First-principles data

Within r²SCAN, substitutional P on Al sites at the RuAl(110)/TaN(0001) interface (WC-type TaN, Ta-terminated) (lowest-energy site, one solute atom per 1.51 nm², 6:10 surface unit cell match, twist angle 24.7°, TaN strain 1.6% and -0.5%) (remark: an idealized interface, with no sites tried inside the TaN) is found to have a distance between the phosphorus solute and its closest ruthenium neighbor of 2.26 Å, a distance between the phosphorus solute and its closest tantalum neighbor of 2.51 Å, a distance between the phosphorus solute and its closest aluminum neighbor of 2.84 Å, a Bader charge of the P solute of -0.51 e and a Voronoi atomic volume of segregated P of 12.7 Å3.